{"compound": "bare Si(100), with buckled dimers (p(2×2))", "system": "surface Si atom (bonded to 3 Si, and to C of the adsorbate; 0.5 Å below the adsorbate-free surface's top heavy atom) beside intact adsorbed W(CO)6, coverage 0.85 per nm²", "method": "PBEsol ΔSCF on r²SCAN+rVV10 geometries", "remark": "its lab check passed, but had no case like this; at best metastable, as a reacted form is lower", "Si 2p3/2 XPS peak position on a binding-energy scale zeroed at the adsorbate-free surface's vacuum level and calibrated with one measured line [eV]": 104.35, "Si 2p3/2 binding energy shift relative to the substrate peak [eV]": 0.01}
{"compound": "amorphous SiO2 surface at a coverage of 4.1 OH per nm²", "system": "Si atom (in Cl4Si2; bonded to Cl and Si, and to 2 O of the surface) of the adsorbed product of the step O-H* + O-Si(SiCl3)Cl2* → (O)2Si(SiCl3)Cl* + HCl (earlier: Si2Cl6 binds at O-H and loses Cl as HCl; SiCl3 = trichlorosilyl), at a coverage of 0.69/nm²", "method": "r²SCAN ΔSCF on r²SCAN+rVV10 geometries", "remark": "its lab check passed, but had no case like this; one small patch, and a learned potential made the glass; the surface is metastable, as it has a lower form; the product may have lower forms", "Si 2p3/2 XPS peak position on a binding-energy scale zeroed at the adsorbate-free surface's vacuum level and calibrated with one measured line [eV]": 108.55, "Si 2p3/2 binding energy shift relative to the substrate peak [eV]": -0.31, "initial-state term of ΔE_B(Si 2p3/2) relative to the substrate line [eV]": 0.17, "screening component of the substrate-referenced silicon 2p3/2 binding-energy shift [eV]": -0.48}